Computed values

[GFN1-xTB (tight binding)] NbTi3O8 (Cmmm, No. 65), Va(O)× (site 2 of 3), 24 atoms/cell: density of electronic states g(E) within roughly 0.4 eV on either side of the Fermi level = 0.787 states/eV per atom
[DFT-r2SCAN] (110) cubic gallium monophosphide surface, 7.7 Å thick: surface energy σ = 0.91 J/m²; vs experimental value: surface energy = 1.9 J/m² (zinc-blende, (110) face)
[DFT-PBEsol] GeSiO4 (P21), (001) surface, 21.1 Å film: IP = 8.06 eV
[DFT-PBE] GaAlN2 (P3m1), (11-20) surface, 9.5 Å film: computed band gap = 2.22 eV
[optB88-vdW] Co2B, (101) film, about 8 Å thick: net magnetization = 0.65 Bohr magnetons per atom
[DFT-PBEsol] (110) cubic aluminium antimonide surface, 17.5 Å thick: mean distance to the closest neighbouring atom = 2.656 Å, distance between the top and bottom atomic planes of the slab = 15.76 Å, shortest interatomic distance = 2.636 Å
[rVV10] SnGeBr2I2 (P2/m, No. 10), atomically thin sheet, 3-layer-thick film: cleavage energy = 0.27 J/m²
[PBE0@PBE] (10-10) wurtzite zinc monoxide surface (P63mc, No. 186), 11.4 Å thick: computed band gap = 3.24 eV; vs experimental value: bulk ZnO (P63mc): band gap = 3.2 eV (bulk)